Simulation summary

W in solid solution in IrSi (No. 62) (chemical potentials bounded by the elemental phases or spontaneous vacancy formation, competing compounds not considered) was studied in RPBE on r2SCAN geometries (remark: not checked against measurements), where its equilibrium E$_a$ for interstitial diffusion from the ground-state site, Ir-rich equals 3.69 eV and its equilibrium E$_a$ for interstitial diffusion from the ground-state site, Si-rich equals 4.32 eV.